According to DFT-r2SCAN, the (20$\bar{2}$1) facet of BeCa$_2$Si$_3$ in P6/mmm has a work function Φ of 3.82 eV.
According to DD-RSH-CAM, MgC$_2$ (magnesium acetylide) in P4$_2$/mnm has a calculated DD-RSH-CAM minimum direct gap minus fundamental gap of 0.11 eV.
At the DFT-r2SCAN level, Na2Al4O7 in P-1 shows a G-modulus of 85 GPa and a Young's modulus of 210 GPa.
At the PBEsol with ACBN0's U's level, CuCsO in I4/mmm shows a mean ACBN0 U_p of the most electronegative anion of 3.1 eV.